With PBEsol, we obtain for a CuInP2S6-type monolayer of CuBiP2S6 in its polar form (the polar form is taken with its dipole pointing up, in an applied vertical field D/ε0, positive upward, atoms held fixed, steps are vacuum above minus below, without the applied field's own drop) (remark: not checked against measurements) a potential jump in a 2 V/nm applied perpendicular field of 1327.3 mV.
Calculations on a CuInP2S6-type monolayer of AgBiP2Se6 in its polar form (the polar form is taken with its dipole pointing up, in an applied vertical field D/ε0, positive upward, atoms held fixed, steps are vacuum above minus below, without the applied field's own drop) with PBEsol (remark: not checked against measurements) yield a potential jump in a 2 V/nm applied perpendicular field of 1312.7 mV.
With PBEsol, we obtain for a CuInP2S6-type monolayer of CuGaP2S6 in its polar form (the polar form is taken with its dipole pointing up, in an applied vertical field D/ε0, positive upward, atoms held fixed, steps are vacuum above minus below, without the applied field's own drop) (remark: not checked against measurements) a potential jump in a 2 V/nm applied perpendicular field of 1461.6 mV.